Simulation summary

Crystal, Symmetry, Method, Remark, Theoretical band gap E_g [eV]
orthorhombic LiMg3(PO4)(P2O7), "Pnma, no. 62", HSE06, -, 7.47
K3DySi2O7, P63/mcm, r2SCAN, 4f levels left out, 4.28